Simulation summary

corundum (Al2O3), Cl–C defect pair (ClO–CAl), charge +1, C1 symmetry, local vibrational mode: the highest of 3, mainly a stretch of O-C
functional: PBEsol at r2SCAN's lattice
remark: its lab check passed, but had no case like this
harmonic wavenumber: 1154 cm-1